DFT results

[HSEsol] chalcopyrite AGSe, on the lattice of NaGaSe2: calculated Eg (direct) = 0.990 eV [experimental value: unstrained AgGaSe2 (chalcopyrite, I-42d): band gap = 1.83 eV (300 K)]
[SCAN] anatase titanium dioxide, -2% uniaxial strain along [110]: calculated Eg (direct) = 2.889 eV [experimental value: unstrained TiO2 (anatase, I41/amd): smallest direct gap = 3.5 eV]
[r2SCAN+rVV10] nickel phosphorus triselenide (R3), +1.5% biaxial strain in the (0001) plane, other dimensions held: reciprocal of the direction-averaged inverse hole effective mass = 1.238 m0, largest atomic spin magnetic moment = 1.307 μ_B, elastic strain energy = 4.636 meV/atom, mean biaxial stress (tension positive) = 2.352 GPa
[PBE0] silver sulphide (Cmcm), +2.4% biaxial strain in the (100) plane: calculated Eg (direct) = 2.476 eV [experimental value: unstrained Ag2S (monoclinic, P21/c): band gap = 1.0 eV]